Within r2SCAN+rVV10//rev-vdW-DF2, Al(C<sub>2</sub>H<sub>5</sub>)<sub>3</sub>(ads) + Ti(CH<sub>3</sub>)Cl<sub>3</sub>(ads) → Al(C<sub>2</sub>H<sub>5</sub>)<sub>3</sub>Cl(ads) + Ti(CH<sub>3</sub>)Cl<sub>2</sub>(ads) on Al-terminated γ-TiAl(110) (remark: this method puts whole depositions too far uphill; the energy of spin polarization is rev-vdW-DF2's; the slab's lower magnetic state isn't used) is found to have a reaction energy (each species adsorbed separately) of 0.70 eV. Within rev-vdW-DF2 on r2SCAN+rVV10 geometries, single Nb atom on freestanding 1H-WSe<sub>2</sub> monolayer with one Se vacancy in the top Se layer (remark: the same calculation in r2SCAN+rVV10 missed its lab check) is found to have a binding energy (at its deepest site, against the free atom, positive if bound) of 5.71 eV and an energy relative to an adatom on the pristine sheet (at its deepest site) of -3.73 eV. Within r2SCAN-D4//ωB97X-D3(BJ), gaseous (CH2SiH2)2 (name: 1,3-disilacyclobutane) is found to have an adiabatic ionization energy of 8.91 eV. Within LAK, tetragonal Hf<sub>2</sub>Hg [#139] (at the r2SCAN equilibrium geometry) (remark: the lattice has imaginary phonons at 295 K in one or more functionals) is found to have a ballistic conductance per area (across the (001) plane) of 0.308 ×10¹⁵ S/m², a ballistic conductance per area (across the (100) plane) of 0.504 ×10¹⁵ S/m², a ballistic conductance per area (across the (110) plane) of 0.558 ×10¹⁵ S/m², a ballistic conductance per area (across the (101) plane) of 0.492 ×10¹⁵ S/m² and a ballistic conductance per area (across the (111) plane) of 0.549 ×10¹⁵ S/m². the reaction RhCl(PF3)2* → RhCl(PF3)* + PF3* on Rh(111) was studied in harmonic transition-state theory on optB88-vdW//rev-vdW-DF2 (remark: the same calculation in rev-vdW-DF2 missed its lab check on barriers; it probably has a faster way to split), where its log10 of the forward rate constant in s⁻¹ (200 °C) equals 11.8, its log10 of the forward rate constant in s⁻¹ (300 °C) equals 12.0, its log10 of the forward rate constant in s⁻¹ (400 °C) equals 12.2, its log10 of the backward rate constant in s⁻¹ (300 °C, per site at unit coverages) equals 8.6 and its log10 of the reaction probability per collision from the gas (300 °C) equals 0.0. Si(nPr)(OMe)3 adsorbed on hydroxylated monoclinic ZrO2(-111), with 4.5 bridging OH per nm² (coverage 0.75 per nm², intact) was studied in r2SCAN+rVV10 (remark: a bond of the surface opens), where its shortest bond from adsorbate O to surface Zr equals 2.26 Å, its shortest bond from adsorbate Si to surface O equals 1.73 Å, its shortest hydrogen bond (O-H···O, from the surface's H to the acceptor) equals 1.87 Å, its largest change in Si-O bond length on adsorption equals 0.197 Å, its largest change in Si-C bond length on adsorption equals 0.049 Å and its largest change in C-O bond length on adsorption equals 0.012 Å. Within r2SCAN, an O atom (bonded to 4 In; 3.98 Å from the defect) at an O vacancy (charge +2; the missing O was bonded to 3 In; nearest metals In at 2.5 Å, In at 2.7 Å, In at 2.8 Å, In at 2.9 Å and In at 3.6 Å) in a-In<sub>2</sub>O<sub>3</sub> (remark: not checked against measurements; a learned potential made the glass; without the cell's charged background, about 0.2 eV higher per unit of positive charge; with the core hole its sign may differ) is found to have an initial-state O 1s binding-energy shift (relative to its element's mean in the defect-free film) of 0.45 eV and an initial-state O 1s binding-energy shift (relative to the same atom without the defect) of 0.09 eV. Within scalar-relativistic MP2, a pair of neutral Be and Bi atoms in vacuum (lowest electronic state found, relative to the separated-atom limit) (remark: not checked against measurements; lacks spin-orbit coupling, which matters here) is found to have an interaction energy (0.8 Å apart) of 130.3 eV, an interaction energy (0.9 Å apart) of 83.22 eV, an interaction energy (1 Å apart) of 54.54 eV, an interaction energy (1.1 Å apart) of 36.54 eV, an interaction energy (1.2 Å apart) of 24.83 eV and an interaction energy (1.3 Å apart) of 17.01 eV. Within r2SCAN+rVV10, the etch step HCl(g) → Cl (on 1 Ti) + H (on 1 O) (HCl splitting its H-Cl bond, starting over Ti and O) on bare anatase TiO2(101) (1.16 nm² cell) is found to have a zero-point correction to the activation barrier (from the adsorbed state) of -0.05 eV, a zero-point correction to the transition-state energy (relative to the separated reactants) of 0.00 eV, a zero-point correction to the adsorption energy before reaction of 0.05 eV and a zero-point correction to the reaction energy (from the separated reactants to the product) of 0.12 eV. solid C12H28GeO4 (SMILES CC(C)[O][Ge]([O]C(C)C)([O]C(C)C)[O]C(C)C) (molecular crystal, space group I41/a, 2 formula units per primitive cell) was studied in PBE0-D4//rev-vdW-DF2 (remark: the same calculation in rev-vdW-DF2 missed its lab check on differences between like compounds), where its static sublimation energy (no vibrations) equals 90.8 kJ/mol, its sublimation enthalpy at 298 K equals 86.7 kJ/mol and its D4 dispersion part of the static sublimation energy equals 102.6 kJ/mol. The reaction Si-O + H2O → Si-OH + H-O of one molecule with one Si-O bond in normal-density amorphous SiO<sub>2</sub> generated by bond switching (attack on Si bonded to 4 O, cleaving one typical 1.62 Å bond to O that bridges 2 Si at 157°) was studied in PBE0-D3(BJ) on r2SCAN+rVV10 geometries (remark: the glass is a bond-switching model), where its calculated gap of the cell at Γ (before the molecule comes) equals 8.31 eV, its calculated gap of the cell at Γ (with the molecule beside it, before it reacts) equals 7.75 eV, its calculated gap of the cell at Γ (at the transition state) equals 7.63 eV and its calculated gap of the cell at Γ (in the product) equals 8.17 eV. Within RPBE on r2SCAN geometries, W dissolved in tetragonal iridium oxide (IrO<sub>2</sub>) [#136] (chemical potentials bounded by the elemental phases or spontaneous vacancy formation, competing compounds not considered) (remark: the same calculation in r2SCAN missed its lab check; this route is in doubt) is found to have an equilibrium activation energy of diffusion by Ir vacancies, from its most stable site (Ir-rich) of 5.44 eV and an equilibrium activation energy of diffusion by Ir vacancies, from its most stable site (O-rich) of 3.62 eV. Within HSE06 on r2SCAN geometries, amorphous Al<sub>2</sub>O<sub>3</sub> with one added Sb atom (q = +1, midgap Fermi level, mean over the most stable site in each supercell) (remark: not checked against measurements; a learned potential made the glass) is found to have a solution energy (against a free Sb atom) of 0.12 eV. gaseous Ta(NtBu)H3 (name: (tert-butylimido)trihydridotantalum) was studied in ωB97M-V without VV10//ωB97X-D3(BJ) (remark: not checked against measurements), where its mean static electronic polarizability equals 15.7 Å³. Within r2SCAN, Si-doped polar orthorhombic ZrO<sub>2</sub> (Pca2₁) with Si on 6.25% of cation sites ((111) film, biaxial strain ε = -1%, one Zr<sub>30</sub>Si<sub>2</sub>O<sub>64</sub> quasirandom cell, lowest-lying unconstrained +P to −P path found, 32 f.u.) (remark: not checked against measurements; the path passes a structure below both polar states) is found to have a switching barrier of 2.8 meV per formula unit. Within PBEsol (partly with r2SCAN force constants) + T-matrix and Boltzmann transport, Mg on In's site in zinc-blende InP [F-43m] (charge -1, no free-carrier scattering, 1e20 defects/cm³) (remark: the same calculation in r2SCAN missed its lab check on dopants that give free carriers; the change in the bonds probably reaches beyond the atoms calculated) is found to have a mean phonon-defect scattering rate from the mass change alone (0.5 THz) of 0.035 ns⁻¹, a mean phonon-defect scattering rate from the mass change alone (1 THz) of 0.65 ns⁻¹, a mean phonon-defect scattering rate from the mass change alone (1.5 THz) of 4.8 ns⁻¹, a mean phonon-defect scattering rate from the mass change alone (2 THz) of 26 ns⁻¹ and a mean phonon-defect scattering rate from the mass change alone (3 THz) of 130 ns⁻¹. Within rev-vdW-DF2, an ordered monolayer of the alkene C14H28 (Si-H* + R-CH=CH2 → Si-CH2CH2R*, R = dodecyl) on (100)-oriented silicon (2x1 reconstruction, each dimer atom passivated by one hydrogen atom) (3.38 molecules/nm², 2 per cell) (remark: not checked against measurements) is found to have a reaction energy per molecule (from the uncoated surface and the gas, negative if favourable) of -2.39 eV and a reaction energy per area (from the uncoated surface and the gas, negative if favourable) of -8.1 eV/nm². an N dangling bond (backed by two Si) near the interface of Si3N4 on the polar faces of Al0.25Ga0.75N (5.5 Å into the amorphous Si3N4 from interface 1, the metal face, (0001), of Al0.25Ga0.75N against Si3N4, total charge 0, reaction: N• + H2 → N-H + H) was studied in RPBE + transition-state theory with a kT/h prefactor (remark: one path at one site in one model; the released atom ends up bonded, not free; not checked against measurements), where its log10 of the zero-point-corrected reverse rate per second (at 125 °C) equals 0.7 and its log10 of the zero-point-corrected reverse rate per second (at 400 °C) equals 5.9. Interstitial O (O<sub>i</sub>) diffusion in cubic gold (Au) [#225] (path: the lowest for long-range travel) was studied in r2SCAN (remark: the same calculation in PBEsol missed its lab check), where its migration volume (positive if pressure raises the barrier) equals -0.1 Å³, its slope of the migration barrier with tensile biaxial strain in the (111) plane (minimum over orientations) equals -27 meV/%, its slope of the migration barrier with tensile biaxial strain in the (111) plane (maximum over orientations) equals 10 meV/% and its slope of the migration barrier with tensile strain under uniaxial stress along [100] equals 0 meV/%. the reaction TiCl4* + SiH3* → TiCl3* + SiH3Cl* on Si-terminated C49-TiSi2(021) (axes a < c < b) was studied in harmonic transition-state theory on r2SCAN+rVV10//rev-vdW-DF2 (remark: the same calculation in rev-vdW-DF2 missed its lab check on barriers; the surface itself rearranges; DFT didn't follow the whole path), where its log10 of the backward rate constant in s⁻¹ (300 °C, per site at unit coverages) equals 4.9. Within RPBE//rev-vdW-DF2, MoCp(CO)3 adsorbed on Mo(110) (remark: the same calculation in rev-vdW-DF2 missed its lab check) is found to have a formation energy (against Mo(s), CH4(g), H2O(g) and H2(g)) of 8.74 eV. CrOF → CrO + F (gas phase) was studied in r2SCAN-D4//ωB97X-D3(BJ) (remark: not checked against measurements), where its bond dissociation energy at 0 K equals 5.67 eV. interstitial Ga in H-free amorphous SiOC at 9% C (q = +1, midgap Fermi level, mean over the most stable site in each supercell) was studied in r2SCAN+rVV10 on r2SCAN geometries (remark: not checked against measurements; the glass is a bond-switching model), where its solution energy (against bulk Ga) equals 0.89 eV and its solution energy (against a free Ga atom) equals -2.14 eV. Within scalar-relativistic r2SCAN, a pair of neutral He and Si atoms in vacuum (lowest state identified, spin-unrestricted SCF) is found to have an expectation value of S² (0.05 Å apart) of 2.01, an expectation value of S² (0.07 Å apart) of 2.01, an expectation value of S² (0.1 Å apart) of 2.01, an expectation value of S² (0.125 Å apart) of 2.01, an expectation value of S² (0.15 Å apart) of 2.01 and an expectation value of S² (0.2 Å apart) of 2.01.